Simulation summary

compound	symmetry	theory	result
Al3PtTiTa	P63mc	PBEsol+DMFT	largest long-lived d-shell local moment in the paramagnetic state 0.223 μB; highest instantaneous on-site magnetic moment of the d electrons 1.632 μB; effective mass enhancement 1.097
AlIrRuTi	F-43m	TASK	direction-averaged hole mass m_h (harmonic mean) 0.174 m₀